Computed values

F12Li6Mn4Te (space group I-43m); r2SCAN+U; mass density: 2.88 g/cc; signed distance to the hull of all other phases (positive above): 75 meV atom⁻¹
NiFe2B2N2Se2S (space group Pc); DFT-r2SCAN; mass density: 4.01 g/cc; signed distance to the hull of all other phases (positive above): 55 meV atom⁻¹; atomization energy per atom: 5.16 eV per atom; density of states at the Fermi energy: 0.18 per eV per atom
ordered MgSe0.2S0.8 (space group I4/mmm); DFT-r2SCAN; mass density: 3.00 g/cc; signed distance to the hull of all other phases (positive above): 13 meV atom⁻¹; atomization energy per atom: 3.91 eV per atom
BFeMn (space group Ima2); DFT-r2SCAN; mass density: 7.12 g/cc; signed distance to the hull of all other phases (positive above): 87 meV atom⁻¹; atomization energy per atom: 4.92 eV per atom; density of states at the Fermi energy: 0.56 per eV per atom
BiLaSiV3 (space group P-6m2); DFT-r2SCAN; mass density: 7.05 g/cc; signed distance to the hull of all other phases (positive above): 574 meV atom⁻¹; atomization energy per atom: 4.35 eV per atom; density of states at the Fermi energy: 0.38 per eV per atom
Mg5Se3S2 (space group R-3m); r2SCAN+rVV10; mass density: 3.67 g/cc; signed distance to the hull of all other phases (positive above): 12 meV atom⁻¹; atomization energy per atom: 3.89 eV per atom
CuO6W2 (space group P-1); DFT-r2SCAN; mass density: 7.41 g/cc; signed distance to the hull of all other phases (positive above): 72 meV atom⁻¹; atomization energy per atom: 6.08 eV per atom; density of states at the Fermi energy: 0.14 per eV per atom
Pt2Sb3V (space group R-3); r2SCAN+rVV10; mass density: 9.91 g/cc; signed distance to the hull of all other phases (positive above): 328 meV atom⁻¹; atomization energy per atom: 4.47 eV per atom; density of states at the Fermi energy: 0.58 per eV per atom
As2Mn3 (space group C2/m); r2SCAN+rVV10; mass density: 6.35 g/cc; atomization energy per atom: 3.71 eV per atom; density of states at the Fermi energy: 0.327 per eV per atom
vanadium(V) oxide (space group P2_1/m); r2SCAN+U+rVV10; mass density: 3.26 g/cc; signed distance to the hull of all other phases (positive above): 68 meV atom⁻¹ [experiment: V2O5 (rhombic, Pmmn): density = 3.357 g/cm³ (291 K)]
CoGd (space group I4_1/amd); DFT-r2SCAN; mass density: 8.42 g/cc; signed distance to the hull of all other phases (positive above): 35 meV atom⁻¹; atomization energy per atom: 4.42 eV per atom; density of states at the Fermi energy: 0.34 per eV per atom
Cr2MnGe (space group P-42m); DFT-r2SCAN; mass density: 6.46 g/cc; signed distance to the hull of all other phases (positive above): 122 meV atom⁻¹; atomization energy per atom: 3.48 eV per atom; density of states at the Fermi energy: 0.30 per eV per atom
silver indium selenide (space group P3m1); r2SCAN+rVV10; mass density: 6.50 g/cc; signed distance to the hull of all other phases (positive above): 36 meV atom⁻¹; atomization energy per atom: 3.27 eV per atom [experiment: AgInSe2 (I-42d): cohesive energy = 3.122 eV per atom (mass spectrometry); AgInSe2 (chalcopyrite, I-42d): density = 5.81 g/cm³ (X-ray)]
LuRu2 (space group P6_3/mmc); DFT-r2SCAN; mass density: 12.29 g/cc; signed distance to the hull of all other phases (positive above): -95 meV atom⁻¹; atomization energy per atom: 6.03 eV per atom; density of states at the Fermi energy: 1.00 per eV per atom
GeV2O7 (space group C2/c); r2SCAN+rVV10; mass density: 4.88 g/cc; signed distance to the hull of all other phases (positive above): 22 meV atom⁻¹; atomization energy per atom: 5.69 eV per atom
CoFe2Pd (space group Fm-3m); DFT-r2SCAN; mass density: 8.97 g/cc; atomization energy per atom: 4.55 eV per atom; density of states at the Fermi energy: 1.277 per eV per atom
Ge2La2Pt (space group I4_1md); DFT-r2SCAN; mass density: 8.26 g/cc; signed distance to the hull of all other phases (positive above): 40 meV atom⁻¹; atomization energy per atom: 5.33 eV per atom; density of states at the Fermi energy: 0.50 per eV per atom
LiLuO2 (space group R-3m); DFT-r2SCAN; mass density: 7.65 g/cc; signed distance to the hull of all other phases (positive above): 76 meV atom⁻¹; atomization energy per atom: 5.97 eV per atom
La2O5Sb (space group P-1); r2SCAN+rVV10; mass density: 6.39 g/cc; signed distance to the hull of all other phases (positive above): 74 meV atom⁻¹; atomization energy per atom: 6.17 eV per atom
MgPd2 (space group Pnma); DFT-r2SCAN; mass density: 8.59 g/cc; signed distance to the hull of all other phases (positive above): -12 meV atom⁻¹; atomization energy per atom: 3.89 eV per atom; density of states at the Fermi energy: 0.20 per eV per atom
AlBiGaLiMgPb (space group P3m1); DFT-r2SCAN; mass density: 6.14 g/cc; atomization energy per atom: 2.58 eV per atom; density of states at the Fermi energy: 0.187 per eV per atom
AlCrN4Zn3 (space group P1); DFT-r2SCAN; mass density: 5.26 g/cc; signed distance to the hull of all other phases (positive above): 61 meV atom⁻¹; density of states at the Fermi energy: 0.09 per eV per atom
Co2Sc2Se5 (space group R-3m); r2SCAN+rVV10; mass density: 5.03 g/cc; signed distance to the hull of all other phases (positive above): 171 meV atom⁻¹; atomization energy per atom: 4.61 eV per atom; density of states at the Fermi energy: 0.46 per eV per atom
BrIMg (space group P3m1); r2SCAN+rVV10; mass density: 4.21 g/cc; signed distance to the hull of all other phases (positive above): 25 meV atom⁻¹; atomization energy per atom: 3.03 eV per atom
CuIrO3 (space group P21212); DFT-r2SCAN; mass density: 9.34 g/cc; signed distance to the hull of all other phases (positive above): 167 meV atom⁻¹; atomization energy per atom: 4.62 eV per atom; density of states at the Fermi energy: 0.44 per eV per atom
CuO4Rb2V (space group P2_1/c); DFT-r2SCAN; mass density: 3.97 g/cc; signed distance to the hull of all other phases (positive above): 33 meV atom⁻¹; atomization energy per atom: 4.74 eV per atom
Mn5AgAs2 (space group P4/nmm); r2SCAN+rVV10; mass density: 7.06 g/cc; signed distance to the hull of all other phases (positive above): 40 meV atom⁻¹; atomization energy per atom: 3.58 eV per atom; density of states at the Fermi energy: 0.46 per eV per atom
B4Fe8Mn3Th3 (space group P6/mmm); DFT-r2SCAN; mass density: 9.33 g/cc; signed distance to the hull of all other phases (positive above): 35 meV atom⁻¹; atomization energy per atom: 5.13 eV per atom; density of states at the Fermi energy: 0.47 per eV per atom
HfSn3O5 (space group P21/c); r2SCAN+rVV10; mass density: 6.72 g/cc; signed distance to the hull of all other phases (positive above): 82 meV atom⁻¹; atomization energy per atom: 5.66 eV per atom
Y4Co3RuO14 (space group R-3m); r2SCAN+U; mass density: 5.84 g/cc; signed distance to the hull of all other phases (positive above): 39 meV atom⁻¹
MgO4Te (space group P2_1/c); r2SCAN+rVV10; mass density: 5.41 g/cc; signed distance to the hull of all other phases (positive above): -54 meV atom⁻¹; atomization energy per atom: 4.46 eV per atom
quadruple perovskite CaCu3Fe4O12 (space group Im-3); r2SCAN+U; mass density: 5.42 g/cc; signed distance to the hull of all other phases (positive above): 44 meV atom⁻¹; density of states at the Fermi energy: 0.20 per eV per atom